Computed values

Within rev-vdW-DF2, hexagonal W<sub>2</sub>SbP<sub>2</sub> in P6<sub>3</sub>/mmc, no. 194 is found to have a density of states within about 0.2 eV of the Fermi level of 0.686 states/eV per atom.

As measured, Fe (Im-3m) has an ordered moment of 2.2 μB (bcc, for Fe, 0 K, neutron diffraction). bcc iron in Im-3m, no. 229 was studied in AM05, where its density of states within about 0.2 eV of the Fermi level equals 0.931 states/eV per atom, its mean Fermi velocity equals 4.065 10⁵ m/s, its spin polarisation near the Fermi level equals 47.67 % and its largest spin moment on one atom equals 2.178 μB.

Within PBEsol, tetragonal La<sub>2</sub>Sb in I4/mmm, no. 139 (+1.6% equibiaxial strain in (001), other strain components zero) is found to have a density of states within about 0.2 eV of the Fermi level of 1.369 states/eV per atom, an energy relative to the unstrained cell of 5.840 meV/atom and a mean in-plane stress, positive in tension of 1.881 GPa.

orthorhombic In<sub>3</sub>NP<sub>2</sub> in Immm, no. 71 was studied in PBE, where its density of states within about 0.2 eV of the Fermi level equals 0.278 states/eV per atom.

rhombohedral RuBiO<sub>3</sub> in R3c, no. 161 (under uniaxial strain of -1.2% in the [0001] direction) was studied in r2SCAN, where its density of states within about 0.2 eV of the Fermi level equals 0.596 states/eV per atom, its energy relative to the unstrained cell equals 0.596 meV/atom and its uniaxial stress, positive in tension equals -1.076 GPa.

AgCuAl2 in P-6m2 was studied in r2SCAN, where its density of states within about 0.2 eV of the Fermi level equals 0.216 states/eV per atom and its mean Fermi velocity equals 9.310 10⁵ m/s.

trigonal zirconium ditelluride (ZrTe<sub>2</sub>) in P-3m1, no. 164 was studied in PBE, where its density of states within about 0.2 eV of the Fermi level equals 0.339 states/eV per atom.

trigonal CrHf<sub>2</sub>N<sub>3</sub> in P-3m1, no. 164 was studied in PBEsol (remark: not the ground state), where its density of states within about 0.2 eV of the Fermi level equals 0.330 states/eV per atom, its spin polarisation near the Fermi level equals -7.88 % and its largest spin moment on one atom equals 1.913 μB.

γ-Nb<sub>4</sub>N<sub>3</sub> (+3% equibiaxial strain in (001), other strain components zero) was studied in LDA, where its density of states within about 0.2 eV of the Fermi level equals 0.437 states/eV per atom.

orthorhombic PdPtCoMn in Pmmm, no. 47 (lattice parameters set to MnCoPtNi values) was studied in revPBE, where its density of states within about 0.2 eV of the Fermi level equals 1.123 states/eV per atom, its mean Fermi velocity equals 2.839 10⁵ m/s, its spin polarisation near the Fermi level equals 35.87 % and its largest spin moment on one atom equals 2.908 μB.

Within PBE, hexagonal PbLi<sub>2</sub>Si in P6<sub>3</sub>/mmc, no. 194 (lattice parameters set to Mg<sub>2</sub>PbSi values) (remark: doubtful) is found to have a density of states within about 0.2 eV of the Fermi level of 0.376 states/eV per atom.

monoclinic Sn<sub>4</sub>Ge<sub>3</sub> in C2/m, no. 12 (+2.4% equibiaxial strain in (010), other strain components zero) was studied in PBE, where its density of states within about 0.2 eV of the Fermi level equals 0.501 states/eV per atom and its mean in-plane stress, positive in tension equals 1.963 GPa.

hexagonal In<sub>2</sub>Sr in P6<sub>3</sub>/mmc, no. 194 (under uniaxial strain of -1% in the [1-100] direction) was studied in PBE, where its density of states within about 0.2 eV of the Fermi level equals 0.170 states/eV per atom, its energy relative to the unstrained cell equals 0.592 meV/atom and its uniaxial stress, positive in tension equals -0.603 GPa.

trigonal TaCrS<sub>2</sub>Se<sub>2</sub> in P3m1, no. 156 was studied in r2SCAN+rVV10, where its density of states within about 0.2 eV of the Fermi level equals 0.475 states/eV per atom.

cubic Pt<sub>3</sub>Pd in Pm-3m, no. 221 was studied in RPBE, where its density of states within about 0.2 eV of the Fermi level equals 1.865 states/eV per atom and its mean Fermi velocity equals 2.967 10⁵ m/s.

monoclinic PdNi in C2/m, no. 12 was studied in r2SCAN, where its density of states within about 0.2 eV of the Fermi level equals 1.103 states/eV per atom, its mean Fermi velocity equals 2.913 10⁵ m/s, its spin polarisation near the Fermi level equals -76.73 % and its largest spin moment on one atom equals 0.932 μB.

cubic SnSc<sub>3</sub>C in Pm-3m, no. 221 was studied in PBE, where its density of states within about 0.2 eV of the Fermi level equals 0.505 states/eV per atom.

tetragonal Ga<sub>3</sub>NSb<sub>2</sub> in I-4m2, no. 119 was studied in revPBE, where its density of states within about 0.2 eV of the Fermi level equals 0.321 states/eV per atom.

trigonal Y<sub>2</sub>SbTe<sub>2</sub>S in P-3m1, no. 164 was studied in PBE, where its density of states within about 0.2 eV of the Fermi level equals 0.539 states/eV per atom.

orthorhombic V<sub>2</sub>Hf<sub>3</sub>N<sub>5</sub> in Immm, no. 71 (lattice parameters set to Hf<sub>3</sub>Zr<sub>2</sub>N<sub>5</sub> values) was studied in LDA, where its density of states within about 0.2 eV of the Fermi level equals 0.676 states/eV per atom.

orthorhombic Pb<sub>3</sub>Si<sub>5</sub> in Amm2, no. 38 (+3.6% shear deformation between [001] and [010]) was studied in r2SCAN, where its density of states within about 0.2 eV of the Fermi level equals 0.177 states/eV per atom, its energy relative to the unstrained cell equals 3.289 meV/atom and its shear stress equals 1.080 GPa.

Within PBE, tetragonal AuPbOF in P4/nmm, no. 129 (remark: doubtful) is found to have a density of states within about 0.2 eV of the Fermi level of 0.159 states/eV per atom.

trigonal SnZrNbS<sub>6</sub> in P3m1, no. 156 was studied in PBEsol, where its density of states within about 0.2 eV of the Fermi level equals 0.250 states/eV per atom.

Within PBE, bcc titanium is found to have a density of states within about 0.2 eV of the Fermi level of 2.318 states/eV per atom and a mean Fermi velocity of 2.944 10⁵ m/s.